Hartree-Fock gives triclinic ordered ZnSi0.75Ge0.25O3 (space group P-1) (remark: doubtful: it includes the strain energy of another functional's geometry) an energy of mixing from ZnGeO3 and ZnSiO3 in the Pnma structure of 4.950 meV/atom.